{"compound": "CuInGeSe4", "space_group": "I-4", "system": "-2% biaxial strain in the (001) plane", "method": "DFT-PBEsol", "remark": "doubtful", "mean in-plane stress, positive in tension [GPa]": -0.705}
{"compound": "Fe₂CoPd", "space_group": "R3m, No. 160", "method": "WC", "calculated band gap [eV]": 0.00}
{"compound": "Si3Ge5", "space_group": "Pmm2", "system": "+0.75% biaxial strain in the (100) plane", "method": "PET-OMat-S (machine-learned potential)", "remark": "without LO-TO splitting", "highest zone-center phonon frequency [cm-1]": 439}
{"compound": "PdNi₇Si₈", "space_group": "Pm, No. 6", "method": "MACE-MPA-0 (machine-learned potential)", "bulk modulus [GPa]": 162}